HSE06 hybrid DFT predicts that oxygen interstitial in melt-quenched amorphous InGaZnO<sub>4</sub> (3 K/ps) (remark: a learned potential made the glass; not checked against measurements, and a related check on crystals missed) has a transition energy E(0/-2), standard deviation over sites of 0.20 eV and a width (standard deviation) of the distribution over sites of VBM-referenced (0/-2) transition levels of 0.18 eV.
HSE06 hybrid DFT predicts that H_i defect in amorphous In-Ga-Zn oxide, cation ratio In:Ga:Zn = 4:1:1 (remark: a learned potential made the glass; not checked against measurements; the RPA puts such levels lower in energy; some of its traps are shallow in r2SCAN, and may ionise in a larger cell) has a site-to-site standard deviation of the +1/-1 thermodynamic transition level, allowing any energy-lowering hop in each charge state of 0.22 eV.
HSE06 hybrid DFT gives an H interstitial in amorphous In-Ga-Sn-Zn-O with atomic ratio In:Ga:Sn:Zn = 2:1:1:2 (remark: a learned potential made the glass; not checked against measurements; the RPA puts such levels lower in energy) an intersite standard deviation of the (+1/-1) level position (hydride centres only in the -1 state) of 0.16 eV.
HSE06 hybrid DFT gives substitutional N on the O site in amorphous Ga-Zn-O (Ga:Zn = 1:2) (remark: a learned potential made the glass; not checked against measurements, and a related check on crystals missed) a transition energy E(+1/-1), standard deviation over sites of 0.26 eV and a width (standard deviation) of the distribution over sites of VBM-referenced (+1/-1) transition levels of 0.29 eV.
HSE06 (relaxed in HSE06) gives H_i defect in amorphous In-Ga-Sn oxide, cation ratio In:Ga:Sn = 4:1:1 (remark: a learned potential made the glass; not checked against measurements; the RPA puts such levels lower in energy) an intersite standard deviation of the (+1/-1) level position (hydride centres only in the -1 state) of 0.25 eV.